At the r2SCAN+rVV10 level, a gain peak (mostly the O-H stretch of weakly hydrogen-bonded OH bonded to Hf and Si) in the infrared difference spectrum (after less before, reacting groups only, field normal to the surface, 20 cm-1 line width) of the step Ga-O-H* + HfCl4 → Ga-O-HfCl3* + HCl (earlier: GaMe3 binds at O-H and loses Me as CH4, then H2O replaces the grafted group's Me with OH, releasing CH4 (twice)) on hydroxylated α-cristobalite SiO2(101) (single silanols, 4.9 OH/nm²) (computational cell 1.6 nm² in area) (remark: such values missed their lab check in r2SCAN+rVV10; the product may have lower forms) shows a harmonic vibrational wavenumber ν̃ of 3526 cm^-1.